Simulation summary

## iridium (Fm-3m), random distribution of W on the Ir sublattice, c = 2.9/100 per lattice site, no phonons, direction-averaged
LDA + Kubo-Greenwood on PBEsol geometries results
remark: spin-orbit coupling, which is left out, would probably raise it
ρ0: 5.9 μΩ-cm
concentration-normalised residual resistivity of the defects: 2.0 μΩ cm per % of sites